DFT results

r²SCAN predicts that SiC (P-6m2) has a calculated minimum direct band gap of 2.155 eV. When SiC (3C, F-43m) is measured, the smallest direct gap is 6.0 eV (298 K).
PBE0@PBE gives ordered Si$_{0.5}$Ge$_{0.5}$ (P6$_3$/mmc) (+2.4% uniaxial strain along [11-20], other dimensions held) a calculated minimum direct band gap of 1.632 eV.
PBE0@PBE gives an isolated sheet of MoSSe (-1% biaxial strain in its plane) a calculated minimum direct band gap of 2.814 eV.
GW (G0W0 from PBE) gives ordered AlSb$_{0.25}$P$_{0.75}$ (P-43m) (on the lattice of Al4AsP3) a calculated minimum direct band gap of 1.041 eV.
r²SCANh gives Li$_2$TaSbO$_6$ (R-3) a calculated minimum direct band gap of 4.698 eV.
PBE0@PBE predicts that TaNbO5 (Pmm2) (+3.6% shear strain between [010] and [100]) has a calculated minimum direct band gap of 5.249 eV.
WC predicts that NaYAsBr (R3m) (+2% biaxial strain in the (0001) plane) has a calculated minimum direct band gap of 2.183 eV.
GW (G0W0 from PBE) gives Mg2SSe (P-4m2) a calculated minimum direct band gap of 4.353 eV.
GGA-PBE predicts that YAlO$_3$ (R32) has a calculated minimum direct band gap of 4.240 eV.
GGA-PBEsol gives Li2TiWO6 (R3) (-1.2% uniaxial strain along [0001]) a calculated minimum direct band gap of 2.925 eV.
GGA-PBE predicts that Sr$_3$Ti$_2$HfO$_9$ (P4/mmm) (+1.5% biaxial strain in the (001) plane) has a calculated minimum direct band gap of 2.092 eV.
HSEsol predicts that a sheet of SnGeBi4Te8 (+2% uniaxial strain in its plane, at right angles to a shortest lattice vector, other dimensions held) has a calculated minimum direct band gap of 0.628 eV.